DFT results

r2SCAN ΔSCF on r2SCAN+rVV10 geometries predicts that a C atom (in C4H11O2Si; bonded to 2 H and 2 C) of the adsorbed product of the step O-Si(nPr)(OMe)2* + H2O → O-Si(nPr)(OH)(OMe)* + MeOH (earlier: Si(nPr)(OMe)3 binds at O-H and loses OMe as MeOH) on α-cristobalite SiO2(101) with 4.9 single silanols per nm² (coverage 0.61 per nm²) (remark: not checked against measurements; the product may have lower forms) has a core-level C 1s binding-energy shift (relative to C bonded to 2 H and 2 C in gaseous Si(nPr)(OMe)3) of -0.18 eV, an initial-state part of the C 1s shift (relative to C bonded to 2 H and 2 C in gaseous Si(nPr)(OMe)3) of 0.40 eV and a final-state (screening) part of the C 1s shift (relative to C bonded to 2 H and 2 C in gaseous Si(nPr)(OMe)3) of -0.58 eV.
RPBE ΔSCF on r2SCAN+rVV10 geometries predicts that a C atom (bonded to 3 H and N; 1.5 Å above the adsorbate-free surface's top heavy atom) of intact adsorbed Sn(NMe2)4 on Ru(0001)-(2×2) with 0.25 ML of O in hcp sites (0.99 nm⁻² coverage) (remark: not checked against measurements; at best metastable, as a reacted form is lower; a bond of the surface opens) has a ΔBE(C 1s) relative to C bound to 3 H and N in TDMASn vapor after adding the pre-adsorption work function φ of -1.20 eV.
HSE06 ΔSCF on r2SCAN+rVV10 geometries predicts that a C atom (bonded to 3 H and N; one of 8 alike) of intact adsorbed Zr(NMe2)4 on Si(100)-(2×1) slab with one OH at the same end of every dimer in a row and one H at the opposite end (0.85 nm⁻² coverage) (remark: not checked against measurements; at best metastable, as a reacted form is lower) has a C 1s core-electron binding energy shift (ΔCEBE) from C attached to 3 H and one N in gaseous Zr(N(CH3)2)4 of -1.40 eV.
HSE06 ΔSCF on r2SCAN+rVV10 geometries predicts that a C atom (in C2H6In; bonded to 3 H and In; one of 2 alike) of reacted InMe3 (split into C2H6In (on F) and CH3 (on Hf)) on fluorinated monoclinic HfO2(-111) surface (18.3 F/nm²) (0.76 nm⁻² coverage) (remark: not checked against measurements; the surface is metastable, as it has a lower form; other products may be lower) has an EB(C 1s) − EB(C 1s, C bonded to 3 H and In in gas-phase InMe3) of 1.15 eV.
HSE06 ΔSCF on r2SCAN geometries gives a nearest-neighbor V_C–Ge_Si pair in 4H-carborundum [P6_3mc, #186] (4H polytype, charge +2, on the C site with 4 Si at 1.89 Å and the Si site with 4 C at 1.89 to 1.90 Å, atom: C with 3 Si at 1.87 to 1.91 Å and 1 Ge at 1.95 Å, 2.0 Å from the defect) (remark: such values missed their lab check) a C 1s BE shift referenced to the same crystallographic site in the pristine host of 0.87 eV and a C 1s core-level binding energy shift relative to the average over C sites in the perfect crystal of 0.90 eV.
PBEsol ΔSCF on r2SCAN+rVV10 geometries gives a C atom (bonded to O and Mo, and to 2 Ru and Al of the surface; one of 2 alike) of intact adsorbed Mo(CO)6 on pristine RuAl (110) facet (1.00 nm⁻² coverage) (remark: not checked against measurements; at best metastable, as a reacted form is lower) a chemical shift ΔEb of the C 1s photoelectron line after adding the work function of the surface without adsorbates, taking C attached to O and Mo in gas-phase Mo hexacarbonyl as zero of -3.18 eV.
PBEsol ΔSCF on r2SCAN+rVV10 geometries gives a C atom (bonded to H and 2 C, and to Ir of the surface; C-C 1.49 to 1.54 Å, C-surface Ir 2.10 Å) of intact adsorbed pyrrole on O-covered Ir(111) (0.25 ML, fcc sites, 2×2) (0.98 nm⁻² coverage) (remark: not checked against measurements; a bond of the surface opens) a core-level C 1s binding-energy shift (relative to C bonded to H and 2 C in gaseous pyrrole, after adding the adsorbate-free surface's work function) of -0.44 eV.
RPBE ΔSCF on r2SCAN+rVV10 geometries predicts that a C atom (bonded to 2 H and 2 C; one of 2 alike) of intact adsorbed trimethyl(pyrrolidino)silane on pristine TiN (100) facet (0.86 nm⁻² coverage) (remark: not checked against measurements; the hole is probably overscreened in this small cell) has a core-level C 1s binding-energy shift (relative to C bonded to 2 H and 2 C in gaseous SiMe3(NC4H8), after adding the adsorbate-free surface's work function) of -1.31 eV.
RPBE ΔSCF on r2SCAN+rVV10 geometries gives a C atom (in C6H15InN; bonded to 2 H and 2 C) of reacted (3-dimethylaminopropyl)dimethylindium (split into C6H15InN (on Cu) and CH3 (on Cu)) on pristine Cu(111) (1.14 nm⁻² coverage) (remark: not checked against measurements; other products may be lower) a core-level C 1s binding-energy shift (relative to C bonded to 2 H and 2 C in gaseous InMe2(dmp), after adding the adsorbate-free surface's work function) of -1.04 eV.
RPBE ΔSCF on r2SCAN+rVV10 geometries predicts that a C atom (bonded to 3 H and N; one of 8 alike) of intact adsorbed Zr(NMe2)4 on Si-terminated bare CoSi2(111) surface (outermost trilayer Si-Co-Si) (0.91 nm⁻² coverage) (remark: not checked against measurements) has a ΔBE(C 1s) vs. C bonded to 3 H and N in Zr(NMe2)4(g), after adding the work function Φ of the adsorbate-free surface of -0.26 eV.
PBEsol ΔSCF on r2SCAN+rVV10 geometries gives a C atom (bonded to 3 H and In; one of 3 alike) of intact adsorbed InMe3 on hydroxylated α-Al2O3(0001) slab carrying 15.3 bridging OH groups per square nanometer of surface (0.73 nm⁻² coverage) (remark: not checked against measurements) an EB(C 1s) − EB(C 1s, C bonded to 3 H and In in gas-phase InMe3) of -1.44 eV.
HSE06 ΔSCF on r2SCAN+rVV10 geometries predicts that a C atom (bonded to 3 H and Si; one of 3 alike) of intact adsorbed SiMe3Cl on amorphous InGaZnO4 with 6.9 OH per nm² (coverage 0.86 per nm²) (remark: not checked against measurements; one small patch, and a learned potential made the glass; the surface is metastable, as it has a lower form; partly dissociated, with a bond stretched by over 18%; at best metastable, as a reacted form is lower) has a core-level shift (CLS) of C 1s relative to the C atom with 3 H and one Si as nearest neighbors in the free Me3SiCl molecule of -1.35 eV.